Simulation summary

Crystal	Space group	Case	Method	Remark	Result
(0001)-oriented wurtzite Al₀.₆₇Sc₀.₃₃N between shorted (110)-oriented molybdenum electrodes	-	8 cation planes thick, ordered alloy with zigzag chains of the rarer cation, bcc Mo strained to fit the film, single domain, with Si in place of all the outermost cations at its top interface, polarized away from the top interface, at the interface that the polarization points away from	r2SCAN+rVV10	not checked against measurements; an interface reacted; the film reconstructed here	areal density of contacts from the film's N to the electrode's Mo 12.1 per nm²; shortest length of contacts from the film's N to the electrode's Mo 2.15 Å; mean length of contacts from the film's N to the electrode's Mo 2.33 Å; areal density of contacts from the film's Si to the electrode's Mo 15.7 per nm²; shortest length of contacts from the film's Si to the electrode's Mo 2.37 Å; mean length of contacts from the film's Si to the electrode's Mo 2.74 Å
m-ZrO₂	-	Si-on-Zr substitution neighboring a Hf-on-Zr substitution, charge 0, atom: Si with 4 O at 1.64 to 1.71 Å, part of the defect	r2SCAN ΔSCF	such values missed their lab check; the frozen core may make Si's shifts 10 to 20% too large	core-level Si 2p binding-energy shift (relative to Si on Zr's site at charge 0) 0.03 eV; initial-state part of the Si 2p shift (relative to Si on Zr's site at charge 0) 0.03 eV; final-state (screening) part of the Si 2p shift (relative to Si on Zr's site at charge 0) 0.00 eV
fluorine substituting for oxygen in amorphous indium gallium oxide with In:Ga = 1:2	-	mean over 4 sites with 2 Ga around the defect's anion, Fermi level at the conduction band minimum, against ½F2 and ½O2	HSE06	a learned potential made the glass; not checked against measurements; some sites trap no further electrons	formation energy (charge +1) -0.40 eV
monoclinic Ga₂O₃	-	vacancy on the O sublattice neighboring a Ti-on-Ga substitution, with the Ga site 6-coordinated by O (⟨d⟩ = 2.00 Å) and the O site 4-coordinated by Ga (⟨d⟩ = 2.01 Å), net spin moment 0 μ_B at q = +3, 1 μ_B at q = +2	HISS	one charge is never the lowest (negative U); the pair isn't bound at some charges; such barriers missed their lab check, and real ones can be far lower	Marcus capture barrier (electron capture at charge +3) 0.25 eV
diffusion of the interstitial H along the Σ3 (111)[1-10] symmetric tilt grain boundary in rock-salt TiN	-	-	r²SCAN	not checked against measurements	migration barrier (along [1-10]) 1.50 eV; migration barrier (along [11-2]) 1.50 eV; migration barrier in the easiest direction minus the bulk's 1.06 eV; migration barrier in the easiest direction minus the bulk's, plus the segregation energy -0.35 eV
amorphous SiO₂ film with Ru(0001) top and bottom electrodes and 1.1 × 10¹⁴ cm⁻² of extra oxygen	-	added Si atom (bonded to 9 Ru at 2.48 to 2.82 Å; in the electrode's outer plane) at Si on Ru's site (in the electrode's outer plane) in a stack	PBEsol ΔSCF on r2SCAN geometries	atoms' shifts narrowly missed their lab check; one small model of the interface; the oxide's binding energies are probably too high	core-level Si 2p binding energy (from the Fermi level, calibrated to one measured line) 99.83 eV
Co	Fm-3m	in tension along [111], other stresses relaxed	PBEsol	-	magnetic moment (per 1-atom cell, at 0% tensile strain) 1.61 μB; magnetic moment (per 1-atom cell, at 1% tensile strain) 1.61 μB; magnetic moment (per 1-atom cell, at 2.5% tensile strain) 1.62 μB; magnetic moment (per 1-atom cell, at 5% tensile strain) 1.64 μB; magnetic moment (per 1-atom cell, at 7.5% tensile strain) 1.66 μB; magnetic moment (per 1-atom cell, at 10% tensile strain) 1.67 μB
Si	Fd3̄m	interstitial hafnium atom at a 90° Shockley partial dislocation, Burgers vector 1/6⟨112⟩, line along ⟨110⟩, glide plane (111), core structure: glide set, with the single-period reconstruction, one defect per 15.4 Å of line	dielectric-dependent r2SCAN hybrid on r2SCAN geometries	the same calculation in r2SCAN missed its lab check; the clean core has a lower form, which was corrected for	binding energy to the dislocation (positive if they attract, charge +1) 1.21 eV